Calculated properties

crystal & system & method & remark & computed carrier-induced bandgap shift at matched hole density (undoped host, uniform neutralising background) [eV] & optical effective mass m*_opt of the dopant-free host with as many holes and a uniform neutralizing background [m0] & bare plasma frequency ω_p of the pristine host at equal hole density in a uniform neutralising background [eV] \\
\hline
Tl-substituted Si3Ge (P-4m2, 6.25% of Ge atoms replaced, dopant density 7.5×10²⁰ cm⁻³) & ordered alloy, periodic dopants in charge state q = 0, undoped lattice parameters from r2SCAN, w/o SOC & LAK on r2SCAN geometries & the same calculation in HSE06 missed its lab check & 0.015 & 0.360 & 1.70 \\